Computed values

triclinic Na2 O8 Pd1 Se2 (space group P-1), CB electrons
functional: r2SCAN + SOC
remark: The electrons are so heavy that they may hop rather than move in bands, which the calculation assumes
Seebeck coefficient at 600 K (doping 1e+18 per cm³): -794 μV/K
Seebeck coefficient at 600 K (doping 1e+19 per cm³): -596 μV/K
Seebeck coefficient at 600 K (doping 1e+20 per cm³): -397 μV/K
Seebeck coefficient at 600 K (doping 1e+21 per cm³): -196 μV/K